underdense amorphous InGaZnO4 of density 4.75 g/cm³, O atom (neighbours Zn at 1.94 Å (which has 4 O), Zn at 2.13 Å (4 O), In at 2.17 Å (4 O), In at 2.17 Å (5 O); 5.19 Å from the defect) at an O vacancy (charge +1; the missing O was bonded to 1 In, 1 Ga and 2 Zn; nearest metals Ga at 2.0 Å, In at 2.1 Å, Zn at 2.7 Å, Zn at 2.8 Å and In at 3.3 Å) by DFT-r2SCAN (remark: not checked against measurements; a learned potential made the glass; this form is never the stable one in HSE06) → isotropic ¹⁷O hyperfine coupling -68.2 MHz, principal ¹⁷O hyperfine value (smallest in size) -58.0 MHz, principal ¹⁷O hyperfine value (middle in size) -58.1 MHz, principal ¹⁷O hyperfine value (largest in size) -88.6 MHz
non-crystalline In–Ga–Zn oxide with [In]:[Ga]:[Zn] = 5:1:6, O atom (neighbours In at 2.12 Å (which has 4 O), In at 2.26 Å (4 O), In at 2.30 Å (6 O), In at 2.43 Å (6 O); 2.53 Å from the defect) at an O vacancy holding one H (charge 0; as H on metal; the missing O was bonded to 2 In and 2 Zn; nearest metals Zn at 1.9 Å, In at 2.0 Å, In at 2.0 Å, Zn at 2.3 Å and Zn at 3.1 Å) by DFT-r2SCAN (remark: not checked against measurements; a learned potential made the glass; it may ionize in a larger cell; this form is never the stable one in HSE06) → isotropic ¹⁷O hyperfine coupling -39.1 MHz, principal ¹⁷O hyperfine value (smallest in size) -28.7 MHz, principal ¹⁷O hyperfine value (middle in size) -28.8 MHz, principal ¹⁷O hyperfine value (largest in size) -59.8 MHz
non-crystalline In–Ga–Zn oxide with [In]:[Ga]:[Zn] = 1:2:1, O atom (neighbours Ga at 1.84 Å (which has 3 O), Zn at 1.88 Å (4 O), In at 2.04 Å (6 O); 3.01 Å from the defect) at an O vacancy holding one H (charge 0; as H on metal; the missing O was bonded to 2 Ga and 1 Zn; nearest metals Zn at 1.7 Å, Ga at 1.9 Å, Ga at 1.9 Å, Ga at 3.1 Å and Zn at 3.3 Å) by DFT-r2SCAN (remark: not checked against measurements; a learned potential made the glass; it may ionize in a larger cell; this form is never the stable one in HSE06) → isotropic ¹⁷O hyperfine coupling -84.0 MHz, principal ¹⁷O hyperfine value (smallest in size) -75.0 MHz, principal ¹⁷O hyperfine value (middle in size) -76.0 MHz, principal ¹⁷O hyperfine value (largest in size) -100 MHz